Task: estimate the HSE06, on the structure from r²SCAN, of the electrons alone, at long wavelengths result for Gd3AlO6 (Cmc21).
Answer: optical birefringence 0.018 and RI 1.918

Q: What does r²SCAN+U give for Mo4O11 (Pc)?
A: The density ρ is 4.03 g/cm3 and the signed distance to the hull of all other phases (positive above) is 4 meV atom⁻¹.

Q: What does optB86b-vdW give for Al2Te5 (C2/m)?
A: The computed Eg^dir is 1.24 eV.

Task: estimate the HSE06 result for Bi2CdO4 (I41/amd).
Answer: computed band gap 4.1 eV

Q: What does r²SCAN+rVV10 give for SrCu3As2 (P-3m1)?
A: The total magnetic moment per atom is 0.0 μB/atom.

Task: estimate the r2SCAN result for NaAu9Zn3 (C2/m).
Answer: density ρ 14.37 g/cm3, signed distance to the hull of all other phases (positive above) 8 meV atom⁻¹, E_coh 2.97 eV per atom and DOS at EF 0.25 per eV per atom

Q: What does r2SCAN give for Pr2Ni2Cd (Cmmm) (remark: 4f moments left out)?
A: The total magnetic moment per atom is 0.0 μB/atom.

Task: estimate the r2SCAN result for the (1 1 2) surface plane of Mn2CoGe (Imm2).
Answer: DFT-r2SCAN adsorption energy of atomic carbon 2.484 eV, r²SCAN adsorption energy of CH3 0.23 eV and r²SCAN adsorption energy difference ΔE_C − ΔE_CH3 2.25 eV